compound & space group & system & functional & result & experiment \\
\hline
Ho1 Lu3 & #221 & - & r²SCAN & ρ$_{calc}$ 9.61 g/cm³; Fermi-level density of states 1.59 per eV per atom & - \\
Bi2 H1 K1 Ti2 & #123 & - & PBEsol & atomic volume 23.1 A^3/atom & - \\
Si2 Sr1 Zn1 & #63 & - & r2SCAN+rVV10 & calculated VBM–CBM gap 0.00 eV & - \\
Bi1 Li1 O2 & #49 & - & r²SCAN & conduction-band effective mass 0.32 m₀ & - \\
Ga2 Li2 Pd1 Zn1 & #164 & - & r²SCAN & compression modulus 77 GPa & - \\
tetragonal BiOI & #129 & - & r2SCAN+rVV10 & net spin moment 0.00 μB per atom & - \\
Ac2 C1 Cl2 & #166 & - & r2SCAN+rVV10 & energy separation between the highest and second-highest valence bands at the VBM k-point 0.26 eV; smallest vertical gap to the next band up among states near the conduction band edge 2.29 eV; minimum splitting between the top two valence bands near the VBM 0.17 eV; magnitude of the exchange splitting of the conduction band edge 0.00 eV; depth of the highest opposite-spin valence state below the valence band maximum 0.00 eV; avg. intralayer electron eff. mass 0.47 m₀ & - \\
B1 C57 Cd1 Na7 & #1 & wavelength: 633, thickness: 10 & PBEsol & color coordinate a* 38; b* value -14; metric chroma (C*) 41; fraction of incident solar radiation absorbed by a flat surface 56 %; visible light transmittance of a film 10 nm thick 93 %; photon-energy span of the hyperbolic band 1.34 eV & - \\
Na21Ba5B24 & P4/mmm & - & r²SCAN & net spin moment 0.00 μB per atom & - \\
hexagonal K$_2$GeF$_6$ & #186 & - & DD-r2SCANH with spin-orbit coupling & smallest vertical gap relative to the band gap E$_g$, both from DD-r2SCANH 0.00 eV & - \\
Cu1 Li1 O2 & #14 & - & r²SCAN & high-frequency dielectric constant 10.80 & - \\
ScZr2Co3 & P-3m1 & - & r²SCAN & net spin moment 0.36 μB per atom & - \\
Ba1 Ni2 Si1 & #194 & - & PBEsol & resistivity ρ at 300 K 22.9 uOhm cm & - \\
Na20Sr6P3 & P-3 & - & r²SCAN & ρ$_{calc}$ 1.54 g/cm³; E$_{hull}$ (compound itself excluded from the hull) 76 meV atom⁻¹; cohesive energy 1.72 eV atom⁻¹; Fermi-level density of states 0.56 per eV per atom & - \\
Pb3Zn17S17 & P3m1 & - & r²SCAN & formation energy -0.88 eV atom⁻¹ & - \\
CsSbSe2 & R-3m & - & r²SCAN & ρ$_{calc}$ 5.20 g/cm³; E$_{hull}$ (compound itself excluded from the hull) 88 meV atom⁻¹; cohesive energy 2.83 eV atom⁻¹ & CsSbSe2 (P21/c): density = 4.92 g/cm³ (direct density measurement) \\
Bi1 Ca1 La1 & #139 & - & linear response in r2SCAN & r2SCAN electron-phonon coupling strength 0.26 & - \\
Ag1 Al1 Te2 & #26 & - & r2SCAN with spin-orbit coupling & CBM Rashba splitting parameter calculated with r²SCAN 0.12 eV Å; proportion of conduction band edge spin polarization along one axis, r2SCAN meta-GGA 75 %; r2SCAN overall share of conduction-band-edge spins along a single axis 75 %; r2SCAN VBM valley splitting 0.000 meV & - \\
LiMgHg2 & P4/mmm & - & r²SCAN & net spin moment 0.00 μB per atom & - \\
I2 Pb3 Te2 & #166 & - & DD-r2SCANH with spin-orbit coupling & smallest vertical gap relative to the band gap E$_g$, both from DD-r2SCANH 0.00 eV & - \\
Li2PtH2 & Immm & - & r²SCAN & ρ$_{el}$-ph (T = 300 K, lowest-resistivity direction) 2.66 uOhm cm; electrical resistivity anisotropy ratio (max/min) 42.35; Ziman resistivity ρ$_e$-ph at T = 77 K (r²SCAN) 0.71 uOhm cm; temperature coefficient of the phonon-limited resistivity at 300 K in r2SCAN 0.45 % per K; τ$_{Drude}$ (300 K, r2SCAN) 49.6 fs; plasma energy ħω_p (r2SCAN) 4.42 eV & - \\
F6 Fe1 Tl3 & #225 & - & r2SCAN+U & net spin moment 0.00 μB per atom & - \\
Ba2 Hf1 O6 Po1 & #148 & - & HSE06 & net spin moment 0.00 μB per atom & - \\
Mg2 O4 Ti1 & #62 & temperature: 300 & Boltzmann equation in r2SCAN & average κ$_L$ (r2SCAN, 300 K) 5 W m⁻¹ K⁻¹; r2SCAN BTE phonon thermal conductivity κ$_{ph}$ in the direction of poorest heat conduction at 300 K 3.30 W m⁻¹ K⁻¹; lattice thermal conductivity anisotropy ratio κ$_{max}$/κ$_{min}$ at 300 K (BTE, r2SCAN) 1.82; mean relative phonon linewidth at 300 K (BTE, r2SCAN) 2.4 %; wave-like tunneling fraction of the lattice thermal conductivity at 300 K from the Boltzmann transport equation with r2SCAN 13 % & - \\